Calculated properties

Within HSE06-D3(BJ)//r²SCAN+rVV10, the reaction O-H* + O-Hf(NEtMe)3* → (O)2Hf(NEtMe)2* + HNEtMe (later ligand exchange; following O-H* + Hf(NEtMe)4 → O-Hf(NEtMe)3* + HNEtMe; the grafted Hf is bonded to one O and one OH of the surface) on silanol-terminated SiO2(101) in the α-cristobalite structure, α_OH = 4.9 OH/nm² (single silanols only) (1.63 nm² slab cell) (remark: r2SCAN+rVV10 missed its lab check on barriers) is found to have an activation barrier (largest rise from a minimum to a saddle) of 0.05 eV.